Crystal	Space group	Case	Theory	Remark	Result
Al2MgO4 spinel	-	interstitial Cu atom, chemical potentials referenced to the elemental phases	DFT-HSE06	a lower state may be missing; not checked against measurements	formation energy with the Fermi level at midgap 4.48 eV; energetically most favorable charge state, Fermi level halfway between VBM and CBM 1 e; E_form at the VBM (q = +3) -1.75 eV; E_form at the VBM (q = +2) -1.48 eV; E_form at the VBM (q = +1) 0.89 eV
bixbyite La2O3	-	Ge atom occupying a La lattice site, 8a site, 6-fold coordinated by O, average neighbour distance 2.45 Å, with elemental reservoirs	rev-vdW-DF2 with HSE06 band edges	not checked against measurements	formation energy with the Fermi level at midgap 6.20 eV; energetically most favorable charge state, Fermi level halfway between VBM and CBM 1 e
Si2ON2	Cmc21, #36	Ga atom occupying a Si lattice site, chemical potentials referenced to the elemental phases	DFT-HSE06	a lower state may be missing; not checked against measurements	formation energy with the Fermi level at midgap 2.27 eV; energetically most favorable charge state, Fermi level halfway between VBM and CBM -1 e; E_form at the VBM (q = +1) 4.72 eV; E_form at the VBM (q = 0) 4.79 eV; E_form at the VBM (q = -1) 5.57 eV; E_form at the VBM (q = -3) 18.05 eV
diamond-cubic Ge	Fd-3m, #227	substitutional Hf impurity, chemical potentials referenced to the elemental phases	r2SCAN with HSE06 band edges	an unsure finite-size correction; not checked against measurements	formation energy with the Fermi level at midgap 2.01 eV; energetically most favorable charge state, Fermi level halfway between VBM and CBM 0.00 e
α-GeSe	Pnma	Sn on Se's site, with the pure elements as reservoirs	r2SCAN+rVV10 with HSE06 band edges	not checked against measurements	formation energy with the Fermi level at midgap 2.16 eV; energetically most favorable charge state, Fermi level halfway between VBM and CBM 0.00 e
HfO2	Pca21, #29	vanadium atom occupying a Hf lattice site, chemical potentials referenced to the elemental phases	rev-vdW-DF2 with HSE06 band edges	not checked against measurements	formation energy with the Fermi level at midgap 4.44 eV; energetically most favorable charge state, Fermi level halfway between VBM and CBM -1 e
TiZrPb2O6	R3m, #160	F atom occupying an O lattice site, Wyckoff 9b, coordination shell 1 × Ti and 1 × Zr, mean distance 2.05 Å, reservoirs at μ = μ(pure element)	r2SCAN with HSE06 band edges	not converged with the cell's size; not checked against measurements	formation energy with the Fermi level at midgap -1.40 eV; energetically most favorable charge state, Fermi level halfway between VBM and CBM 1 e
zinc-blende BP	F-43m	Ta on B's site, with the pure elements as reservoirs	r2SCAN with HSE06 band edges	not converged with the cell's size; not checked against measurements	formation energy with the Fermi level at midgap 5.79 eV; energetically most favorable charge state, Fermi level halfway between VBM and CBM 0.00 e
bixbyite In2O3	Ia-3	Ag on In's site, on the 24d site with 6 O neighbours at a mean 2.19 Å, with the pure elements as reservoirs	r2SCAN with HSE06 band edges	not checked against measurements	formation energy with the Fermi level at midgap 5.06 eV; energetically most favorable charge state, Fermi level halfway between VBM and CBM 0.00 e
C	Fd-3m, #227	interstitial Ti atom, chemical potentials referenced to the elemental phases	DFT-HSE06	a lower state may be missing; not converged with the cell's size; a hybrid suits this metal reservoir poorly; not checked against measurements	formation energy with the Fermi level at midgap 16.97 eV; energetically most favorable charge state, Fermi level halfway between VBM and CBM 0.00 e; E_form at the VBM (q = +1) 15.90 eV; E_form at the VBM (q = 0) 16.97 eV; E_form at the VBM (q = -1) 20.96 eV
rutile (TiO2)	-	F atom occupying an O lattice site, chemical potentials referenced to the elemental phases	r2SCAN with HSE06 band edges	not checked against measurements	formation energy with the Fermi level at midgap -1.85 eV; energetically most favorable charge state, Fermi level halfway between VBM and CBM 1 e
ZrSiO4	I41/amd, #141	Cl atom occupying an O lattice site, chemical potentials referenced to the elemental phases	r2SCAN with HSE06 band edges	not converged with the cell's size; not checked against measurements	formation energy with the Fermi level at midgap 4.57 eV; energetically most favorable charge state, Fermi level halfway between VBM and CBM 1 e
cubic TiSrO3	-	P atom occupying a Sr lattice site, chemical potentials referenced to the elemental phases	DFT-HSE06	not checked against measurements	formation energy with the Fermi level at midgap 1.73 eV; energetically most favorable charge state, Fermi level halfway between VBM and CBM 3 e; E_form at the VBM (q = +3) -3.26 eV; E_form at the VBM (q = +1) 1.99 eV
B-Ta2O5	C2/c	interstitial Cl, with the pure elements as reservoirs	rev-vdW-DF2 with HSE06 band edges	a lower state may be missing; not checked against measurements	formation energy with the Fermi level at midgap 2.90 eV; energetically most favorable charge state, Fermi level halfway between VBM and CBM 1 e
t-ZrO2	-	Pb atom occupying a Zr lattice site, chemical potentials referenced to the elemental phases	r2SCAN with HSE06 band edges	not checked against measurements	formation energy with the Fermi level at midgap 8.65 eV; energetically most favorable charge state, Fermi level halfway between VBM and CBM 0.00 e
ZnTe	F-43m, #216	Si atom occupying a Te lattice site, chemical potentials referenced to the elemental phases	r2SCAN+rVV10 with HSE06 band edges	not checked against measurements	formation energy with the Fermi level at midgap 2.86 eV; energetically most favorable charge state, Fermi level halfway between VBM and CBM -2 e